First-principles data

Compound	Space group	Case	Method	Result
PbCdTe₂	R3̄m, rhombohedral	biaxially strained by +0.75% in the (0001) plane	PBE	calculated bandgap 0.00 eV
KCr₃O₈	C2/m, monoclinic	under uniaxial strain of -1% in the [001] direction	PBE	calculated bandgap 0.54 eV
Au₂S	Pn3̄m, cubic	-	PBEsol	lowest zone-center optical phonon frequency (negative if imaginary) 15.41 cm-1
CoPdGe₂Si₂	R3̄m, rhombohedral	-	SevenNet-l3i5 (machine-learned potential)	compression modulus 103 GPa